Computed values

compound; space group; system; functional; remark; result
non-crystalline TiO2 with 4.1 surface OH groups per square nanometer; -; bis(ethylcyclopentadienyl)ruthenium adsorbed, 1.46 nm² of surface per supercell; r2SCAN+rVV10; one patch of a glass that a learned potential made; "change in the cell's dipole moment on adsorption (positive if its positive end points outward) 0.35 e Å; zero-point energy (ZPE) contribution to the adsorption energy 0.03 eV; adsorption entropy ΔS_ads at 250 °C and 1 bar, harmonic approximation -184 J/(mol K)"
P_Mo in Mo(100) (site depth 1.4 Å); -; -; rev-vdW-DF2; -; "Δz of P from the topmost clean-surface atoms (positive outward) -1.84 Å; deviation of the phosphorus atom from the regular lattice position 0.40 Å; distance from the phosphorus atom to its nearest molybdenum neighbor 2.43 Å; partial charge on P from Bader analysis -0.81 e; Δr_max (host atoms) 0.56 Å"
amorphous SiO2 with 4.1 OH per nm²; -; "tetraisopropoxohafnium adsorbed on a full inhibitor layer of bis(dimethylamino)dimethylsilane (bound by SiMe2(NMe2)2 + H* → SiC4H12N* + C2H7N; 2.1 per nm²), 1.45 nm² cell"; r2SCAN+rVV10; "not checked against measurements; one patch of a glass that a learned potential made; the slab has a lower form"; adsorption energy of the intact molecule, negative when bound -1.13 eV
InPtSr; Pnma; at the r2SCAN equilibrium geometry, lattice constants ordered b < a < c; DFT-r2SCAN; -; Sharvin conductance per unit area through the (111) plane 0.459 ×10¹⁵ S/m²
an extra Cu atom in organosilicate glass (SiCOH) with one methyl group to each Si; -; charge 0, mean over cells' lowest sites; HSE06 on r2SCAN geometries; "not checked against measurements; the glass is a bond-switching model"; E_sol vs. isolated Cu atom 0.23 eV
ring-to-chain isomerization of adsorbed C6 on Ru(0001); -; chain-C6: a chain of bare carbon atoms, ring-C6: a ring of bare carbon atoms; RPBE//rev-vdW-DF2; -; energy barrier for the surface reaction from the adsorbed initial state 0.80 eV
aqueous Si(OH)-O at a corner of the cube Si8O12, whose other corners bear H; -; before any attack on the bond shown by the dash; B3LYP-D4/C-PCM; -; silicon–oxygen separation along the bond to the leaving group 1.622 Å
alpha-MoSi2; I4/mmm; Pd on Mo's site; DFT-r2SCAN; not checked against measurements; "trace of the relaxation volume tensor 2.3 Å^3; rate of change of formation energy with (001) in-plane biaxial tensile strain -82 meV/%; slope of defect formation energy vs. axial tensile strain, uniaxial stress in the [100] direction -31 meV/%"